* Bi2 Cu1 La1 Se5 (P3m1, trigonal), with the lattice vectors of CuBi₂InSe₅: PBE+D3(BJ) (remark: doubtful) computed band gap 0.26 eV